Computed values

When a Fe substitutional on Hf in monoclinic HfO2 in P2_1/c, no. 14 (charge -2, spin 2, about C1 symmetry, nucleus: O with 3 Hf at 2.11 to 2.19 Å and 1 Fe at 2.23 Å, 2.23 Å from the atom with the most spin, mean of 2 alike) is calculated with r2SCAN on HSE06 geometries, the oxygen-17 quadrupole coupling constant (QCC) is -0.68 MHz and the Voronoi spin population of the atom is 0.031 electrons. We ran B2GP-PLYP-D3(BJ)//ωB97X-D3(BJ) on the gas-phase dissociative ionization e⁻ + FeF2(CO)3 → FeF(CO)3 + F⁺ + 2 e⁻ (remark: not checked against measurements; a ground state's spin is unsure; spin-contaminated) and found that its Eth (thermochemical, 0 K) is 21.31 eV. When the gas-phase reaction [Ga(OH)3]2 → 2 Ga(OH)3 is calculated with a collision-limit estimate on r2SCAN-D4//PBE0-D3(BJ) (remark: not checked against measurements), the log10 of the upper-bound first-order rate constant (s⁻¹) in the high-pressure limit at 200 °C is -2.2, the log10 of the upper-bound first-order rate constant (s⁻¹) in the high-pressure limit at 300 °C is 1.3 and the log10 of the upper-bound first-order rate constant (s⁻¹) in the high-pressure limit at 400 °C is 3.7. When rhombohedral InGaZnO4 (R3m) with Al substituting for 11.1% of the Ga (1.4×10²¹ dopants per cm³) (non-SOC calculation, crystal with distinct Ga and Zn layers, ordered array of charge-neutral dopants, undoped lattice constants from r2SCAN) is calculated with r²SCAN (remark: not checked against measurements), the root-mean-square matrix element for electron scattering by dopants, multiplied by the cell volume, at wavevector transfer 0.73 Å⁻¹ and 1.51 eV from the band edge is 34 eV Å³. We ran HSE06 (partly with r2SCAN force constants) + T-matrix and Boltzmann transport on a B substitutional on In in ZnInGaO4 in R3m, no. 160 (ordered structural model, 1×10²⁰ neutral defects per cm³, boron displaced from the lattice site on relaxation, like an interstitial with an adjacent vacancy) (remark: the same calculation in r2SCAN missed its lab check; the real, disordered material conducts heat much less well) and found that its average phonon-defect scattering rate at 0.5 THz is 0.13 ns⁻¹, its average phonon-defect scattering rate at 1 THz is 2.2 ns⁻¹, its average phonon-defect scattering rate at 1.5 THz is 13 ns⁻¹, its average phonon-defect scattering rate at 2 THz is 46 ns⁻¹, its average phonon-defect scattering rate at 3 THz is 80 ns⁻¹ and its average phonon-defect scattering rate at 4 THz is 140 ns⁻¹. We ran transition-state theory on HSE06-D3(BJ)//r2SCAN+rVV10 on 1-hexene adsorbed on amorphous Al2O3 with 7.2 OH per nm² (1.11 nm² cell, gas at 10 Pa) (remark: not checked against measurements; one patch of a glass that a learned potential made; the slab has a lower form) and found that its log10(θ) at adsorption-desorption equilibrium for the intact molecule, 250 °C, reactions ignored is -5.3. When the vacancy–C complex (V_O–C_O) in HfZrO4 in Pc, no. 7 (polar orthorhombic phase, Hf and Zr in alternate (001) planes, charge +1, spin 1/2, on the O site with 2 Hf and 2 Zr at a mean 2.19 Å and the O site with 2 Hf and 2 Zr at a mean 2.19 Å, about C1 symmetry, nucleus: Zr with 6 O at 2.06 to 2.37 Å and 1 C at 2.45 Å, 2.45 Å from the atom with the most spin) is calculated with r2SCAN on HSE06 geometries (remark: this charge is never the stable one; the isotropic part lacks core polarization; in a test radical the isotropic part was over 25% off the all-electron value), the b(⁹¹Zr) (axial hf coupling, A∥ = a + 2b) is -7.88 MHz. We ran PBE0-D3(BJ)/SMD//B3LYP-D4 on the aqueous oxidation of the Si-Si bond of Si(BH3⁻)(SiH3)(OH)-SiH3 (a cluster model of silicon with boron) by HO2⁻ (etchant conc. 1 M, 3 added explicit waters, alternate to the lowest path located, single-step oxidation mechanism) (remark: this method missed its lab check; continuum solvation is poor at so high a charge) and found that its Gibbs free energy barrier at 25 °C (largest rise from the reactants or any preceding minimum) is 57.2 kJ mol⁻¹. We ran r²SCAN on an O atom (bonded to 1 In and 3 Zn; 3.44 Å from the defect) at an O vacancy holding one H (charge -1; as H on metal; the missing O was bonded to 4 Zn; nearest metals Zn at 1.1 Å, Zn at 1.6 Å, Zn at 2.2 Å, Zn at 3.2 Å and Zn at 3.3 Å) in a-InGaZnO (In:Ga:Zn = 1:1:4) (remark: not checked against measurements; a learned potential made the glass; metals trap two of the electrons, and in HSE06 such forms are almost never as stable as charge +1; includes a lasting rearrangement of the glass; without the cell's charged background, about 0.2 eV higher per unit of positive charge; with the core hole its sign may differ) and found that its O 1s binding energy shift without final-state effects, relative to the O average in the defect-free film is 0.28 eV and its initial-state O 1s core-level shift (CLS) from the same atom's binding energy in the pristine structure is -0.18 eV. When the recoil ejection of SiH from the surface of Si(100)-(2×1), with one NH2 and one H on each dimer, and every NH2 on the same side of the row (single 9.659 eV recoil event, entire SiH fragment knocked perpendicularly away from the surface, initially held by 3 Si–Si bonds with its Si atom 2.28 Å lower than the highest atom, lateral cell area 1.18 nm², 0 K) is calculated with r2SCAN molecular dynamics, the net spin moment inside the atomic spheres of the SiH at 6.85 fs is 0.00 μB, the net spin moment inside the atomic spheres of the SiH at 14.22 fs is 0.00 μB, the net spin moment inside the atomic spheres of the SiH at 22.77 fs is 0.00 μB, the net spin moment inside the atomic spheres of the SiH at 33.27 fs is 0.40 μB, the net spin moment inside the atomic spheres of the SiH at 46.27 fs is 0.37 μB and the net spin moment inside the atomic spheres of the SiH at 62.04 fs is 0.00 μB. We ran TASK on a Ga dangling bond (backed by three N) near the interface of SiO2 on GaN(1-100) (0.6 Å into the GaN from interface 1) (remark: one site in one model; one charge is only metastable; the same calculation in HSE06 failed its lab check on Si and SiC) and found that its (0/-1) charge transition level above the VBM of GaN is 3.61 eV. We ran PBE0-D3(BJ) on r2SCAN+rVV10 geometries on the reaction Si-O + HF → Si-F + H-O of one molecule with one Si-O bond in Si27C18O45H54 model of organosilicate glass (SiCOH) with a methyl-to-silicon ratio of 2:3 (one typical bond, r = 1.61 Å, θ(Si–O–Si) = 145°, nearest neighbors of attacked Si: 4 O, of leaving O: 2 Si) (remark: barely checked against measurements; the glass is a bond-switching model; probably about 0.2 eV too low, to judge by coupled cluster on molecules; the highest of 2 saddles) and found that its barrier height ΔE‡ relative to the infinitely separated molecule and glass is 1.04 eV and its reaction barrier measured from the molecule's most stable state beside the bond is 1.46 eV. We ran r2SCAN+rVV10 on a shorted metal-ferroelectric-metal structure of Pca2_1 ZrO2(001) with W(110) as top and bottom electrodes (4 cation planes thick, bcc W strained to fit the film, abrupt single-domain model, polarization counted from cubic fluorite, at the interface that the polarization points toward) (remark: not checked against measurements) and found that its interfacial O–W contact density (O in the film, W in the electrode) is 8.8 per nm², its minimum d(O–W) across the interface (film O, electrode W) is 2.01 Å, its average O(film)–W(electrode) bond length is 2.08 Å, its interfacial Zr–W contact density (Zr in the film, W in the electrode) is 28.8 per nm², its minimum d(Zr–W) across the interface (film Zr, electrode W) is 2.83 Å and its average Zr(film)–W(electrode) bond length is 3.25 Å. When decomposition of adsorbed Co(CH2CHCH2)(CO)3 to adsorbed Co(CO)3 and adsorbed CH2CHCH2 on Al/Co-terminated CoAl(110) is calculated with rev-vdW-DF2 (remark: this method missed its lab check; the program warned about an electronic state), the ETS − EIS, with the adsorbed reactant as initial state is 0.51 eV and the ETS relative to the gas-phase reactant is -0.10 eV. When Ca at an interstitial site in beta-Si3N4 (lowest-energy structure on the migration pathway) is calculated with GGA-PBEsol (remark: not checked against measurements), the relaxation volume in charge state +2 with the Fermi level at the valence band maximum is 4.2 Å³ and the relaxation volume of the defect with charge +2, electron chemical potential at the CBM is 8.5 Å³. When one Mn atom on an ideal, vacancy-free GaSe ML membrane (freestanding) (at the site of strongest binding) is calculated with r2SCAN+rVV10, the atom–sheet distance, measured from the sheet's mid-plane is 0.00 Å, the Bader charge on the Mn atom is 0.35 e, the site-projected moment of Mn (Hirshfeld scheme) is 2.99 μB, the total spin moment M_tot is 3 μB and the shortest manganese–gallium distance is 2.47 Å.